Computed values

AM05 run on ZnMnSe2 (space group No. 166) (remark: not the ground state) finished: calculated electronic band gap = 0.00 eV
HSEsol run on zircon-type VYO4, +1.5% uniaxial strain along [001], other dimensions held finished: calculated electronic band gap = 4.32 eV; vs experimental value: unstrained VYO4 (I41/amd): band gap 3.7 eV (phosphor host, Eu activated)
LDA run on OsRe7 (space group No. 187) finished: calculated electronic band gap = 0.00 eV
HISS run on Al4GaInPd4 (space group No. 12), at 3 GPa finished: calculated electronic band gap = 0.00 eV